Calculated properties

crystal & theory & largest principal value of the long-wavelength refractive index n$_{∞}$ & single-oscillator energy E$_{0}$ [eV] \\
\hline
rhombohedral perovskite LaAlO$_{3}$ & r²SCAN with the gap of HSE06, with independent particles & 2.02 & 10.7 \\